Calculated properties

| compound | space group | method | formation energy per atom [eV/atom] |
|---|---|---|---|
| KAgZrF6 (potassium silver zirconium fluoride) | P312, no. 149 | PBEsol | -2.92 |